First-principles data

Sc4SiTe3 (P63/mmc, #194) was studied in r²SCAN+rVV10, where its bulk modulus B equals 72 GPa.
Within r2SCAN, BaO6Ta2 (Pbam, #55) is found to have a bulk modulus B of 137 GPa.
Within r2SCAN, C4NbTi3 (R-3m, #166) is found to have a bulk modulus B of 275 GPa.
ordered Cd0.2Zn0.8Se (I-4, #82) was studied in r²SCAN+rVV10, where its bulk modulus B equals 65 GPa.
Within r²SCAN+rVV10, La4SbTe7 (P-4m2, #115) is found to have a bulk modulus B of 60 GPa.
Within r2SCAN, CrMg2S8Sc3 (R-3m, #166) is found to have a bulk modulus B of 77 GPa.
BiBO3 (P21/c) was studied in r2SCAN, where its bulk modulus B equals 62 GPa.
Mo2Co3Si (P63/mmc) was studied in PBEsol, where its bulk modulus B equals 291 GPa.
B4MnW3 (Pmm2, #25) was studied in r2SCAN, where its bulk modulus B equals 318 GPa.
In the lab, CsNO3 (P31) shows a bulk modulus of 19.2 GPa. Within r2SCAN, CsNO3 (Pmmn, #59) is found to have a bulk modulus B of 20 GPa.
Within r2SCAN, NaCuZrSe3 (Pnma) is found to have a bulk modulus B of 38 GPa.
Within r2SCAN, CuSiTa (Pnma, #62) is found to have a bulk modulus B of 207 GPa.